GaIn3Se2S2 (space group Pm), phosphorus on the sulfur site (P_S) (site 1 of 4), 1 out of 8 by SevenNet-l3i5 (machine-learned potential) (remark: doubtful: it includes the strain energy of another functional's geometry) → ΔE_sub 1.51 eV